{"compound": "NaLiS₂", "space_group": "I-4m2", "method": "RPA@r2SCAN", "remark": "doubtful: it includes the strain energy of another functional's geometry", "enthalpy of mixing ΔH_mix from the I4/mmm end members LiS and NaS [meV/atom]": 56.35}
{"compound": "NaLi₃S₄", "space_group": "C222", "method": "DFT-PBEsol", "remark": "doubtful: the cell and its end members may not have kept one structure", "enthalpy of mixing ΔH_mix from the I4/mmm end members LiS and NaS [meV/atom]": 16.75}
{"compound": "Na3LiS4", "space_group": "C222", "method": "vdW-DF3-opt1", "enthalpy of mixing ΔH_mix from the I4/mmm end members LiS and NaS [meV/atom]": 11.85}